Simulation summary

diamond cubic Si in Fd-3m, Sn on Si's site next to Zn on Si's site, charge -1, spin 1/2, about C3v symmetry, nucleus: Si with 1 Zn at 2.33 Å and 3 Si at 2.33 to 2.35 Å, 3.83 Å from the atom with the most spin, mean of 3 alike
functional: DD-PBE0 on HSE06 geometries
remark: the isotropic part lacks core polarization
isotropic ²⁹Si hyperfine coupling a: -6.06 MHz
axial ²⁹Si hyperfine coupling b (A∥ = a + 2b): -3.35 MHz